{"compound": "monoclinic HfO2", "system": "tellurium substitutional on oxygen, O site with Hf coordination number 4 and average bond distance 2.20 Å, supercell moment 0 μB for charge +6, 1 μB for charge +5", "method": "DD-r2SCAN", "remark": "it has rearranged away from the named sites; one charge is never the lowest (negative U); an unsure charge correction; such values missed their lab check", "vertical emission energy if radiative (electron capture at charge +6) [eV]": 2.61}